DFT results

[HSE06@PBE] CuPt-ordered GaAlAs2 (space group R3m): theoretical band gap = 1.32 eV
[HSE06+D4] CuInPI (space group R3m, #160), (11-20) face, 6.2 Å thick film: theoretical smallest direct gap = 1.544 eV
[DFT (PBE)] EuCo2Si2 (space group I4/mmm, #139): energy of formation = -0.68 eV per atom
[PET-OMat-S+D3(BJ) (machine-learned potential)] Lu3Pt2NiBi3 (space group Imm2, #44): bulk modulus = 102 GPa